Computed values

According to rVV10, orthorhombic PbH₃Br (Cmc2₁) (pressurized to 7.5 GPa) has a computed band gap of 2.33 eV.